With r2SCAN on HSE06 geometries, we obtain for Zr-site Sc next to O-site F in monoclinic ZrO₂ (charge +1, spin 1/2, on the O site with 3 Zr at a mean 2.09 Å, about C1 symmetry, nucleus: Zr with 7 O at 2.04 to 2.26 Å, 2.26 Å from the atom with the most spin) (remark: the isotropic part lacks core polarization; in a test radical the isotropic part was over 25% off the all-electron value) a b(⁹¹Zr) (axial hf coupling, A∥ = a + 2b) of 0.47 MHz.
Calculations on W on Hf's site next to a vacancy of O in HfZrO4 (Pc) (polar orthorhombic phase, Hf and Zr in alternate (001) planes, charge +1, spin 1/2, on the O site with 2 Hf and 2 Zr at a mean 2.19 Å, about C1 symmetry, nucleus: Zr with 6 O at 2.03 to 2.34 Å, 3.35 Å from the atom with the most spin) with HSE (remark: hardly checked against measurements for such a metal; the isotropic part lacks core polarization) yield a b(⁹¹Zr) (axial hf coupling, A∥ = a + 2b) of 1.30 MHz.